Formula & System & Method & Remark & Initial-state O 1s core-level binding energy shift relative to the O average in the defect-free film [eV] & Initial-state O 1s core-level shift (CLS) from the same atom's binding energy in the pristine structure [eV] \\
\hline
amorphous InGaZnO4 & O atom (bonded to 3 In; 2.92 Å from the defect) at interstitial H (charge +1; as a hydroxyl; nearest metals Ga at 2.5 Å, In at 2.7 Å, In at 2.8 Å, Ga at 3.1 Å and In at 3.1 Å) & DFT-r2SCAN & not checked against measurements; a learned potential made the glass; without the cell's charged background, about 0.2 eV higher per unit of positive charge; with the core hole its sign may differ & -0.27 & 0.11 \\
a-GaZnO (Ga:Zn = 2:1) & O atom (bonded to 2 Ga and 1 Zn; to 2 Ga and 2 Zn without the defect; 2.89 Å from the defect) at an O vacancy holding one H (charge -1; as H on metal; the missing O was bonded to 2 Ga and 1 Zn; nearest metals Ga at 1.3 Å, Ga at 2.0 Å, Zn at 2.1 Å, Ga at 3.1 Å and Ga at 3.3 Å) & DFT-r2SCAN & not checked against measurements; a learned potential made the glass; metals trap two of the electrons, and in HSE06 such forms are almost never as stable as charge +1; without the cell's charged background, about 0.2 eV higher per unit of positive charge; with the core hole its sign may differ & -0.07 & 0.01 \\
amorphous InGaZnO_x (In/Ga/Zn molar ratio 2/1/1) & O atom (bonded to 3 In and 1 Ga; 3.97 Å from the defect) at interstitial H (charge -1; as a hydroxyl; nearest metals Ga at 2.4 Å, Ga at 2.7 Å, In at 2.7 Å, Ga at 2.8 Å and Ga at 3.1 Å) & DFT-r2SCAN & not checked against measurements; a learned potential made the glass; the structure isn't a minimum in HSE06; it may ionize in a larger cell; metals trap two of the electrons, and in HSE06 such forms are almost never as stable as charge +1; without the cell's charged background, about 0.2 eV higher per unit of positive charge; with the core hole its sign may differ & -0.02 & -0.24 \\
amorphous InGaZnO_x (In/Ga/Zn molar ratio 4/2/3) & O atom (bonded to 2 In and 2 Zn; 3.72 Å from the defect) at interstitial H (charge -1; as a hydroxyl; nearest metals Zn at 2.6 Å, In at 2.6 Å, In at 2.7 Å, Ga at 2.8 Å and Ga at 3.1 Å) & DFT-r2SCAN & not checked against measurements; a learned potential made the glass; it may ionize in a larger cell; metals trap two of the electrons, and in HSE06 such forms are almost never as stable as charge +1; without the cell's charged background, about 0.2 eV higher per unit of positive charge; with the core hole its sign may differ & 0.20 & -0.16 \\
a-InGaO (In:Ga = 1:1) & O atom (bonded to 2 In and 1 Ga; 3.86 Å from the defect) at interstitial H (charge +1; as a hydroxyl; nearest metals In at 2.7 Å, In at 2.7 Å, Ga at 2.8 Å, In at 2.8 Å and In at 2.9 Å) & DFT-r2SCAN & not checked against measurements; a learned potential made the glass; includes a lasting rearrangement of the glass; without the cell's charged background, about 0.2 eV higher per unit of positive charge; with the core hole its sign may differ & -0.68 & 0.03 \\
amorphous InGaZnO_x (In/Ga/Zn molar ratio 1/1/4) & O atom (bonded to 2 Ga and 1 Zn; 2.77 Å from the defect) at an O vacancy (charge +2; the missing O was bonded to 1 Ga and 3 Zn; nearest metals Zn at 2.2 Å, Zn at 2.4 Å, Ga at 2.4 Å, Zn at 2.6 Å and Ga at 3.1 Å) & DFT-r2SCAN & not checked against measurements; a learned potential made the glass; without the cell's charged background, about 0.2 eV higher per unit of positive charge; with the core hole its sign may differ & 0.09 & 0.07 \\
amorphous In-Ga-Zn oxide (In:Ga:Zn = 3:1:2) & O atom (bonded to 1 In and 2 Ga; 2.21 Å from the defect) at interstitial H (charge -1; as a hydroxyl; nearest metals In at 2.6 Å, In at 2.6 Å, Ga at 2.7 Å, Zn at 2.8 Å and In at 3.1 Å) & DFT-r2SCAN & not checked against measurements; a learned potential made the glass; it may ionize in a larger cell; metals trap two of the electrons, and in HSE06 such forms are almost never as stable as charge +1; without the cell's charged background, about 0.2 eV higher per unit of positive charge; with the core hole its sign may differ & 0.30 & -0.17 \\
amorphous In-Zn oxide (In:Zn = 1:2) & O atom (bonded to 2 In and 2 Zn; 3.03 Å from the defect) at interstitial H (charge -1; as a hydroxyl; nearest metals Zn at 2.5 Å, Zn at 2.5 Å, In at 2.5 Å, Zn at 2.6 Å and Zn at 2.8 Å) & DFT-r2SCAN & not checked against measurements; a learned potential made the glass; metals trap two of the electrons, and in HSE06 such forms are almost never as stable as charge +1; without the cell's charged background, about 0.2 eV higher per unit of positive charge; with the core hole its sign may differ & -0.07 & -0.18 \\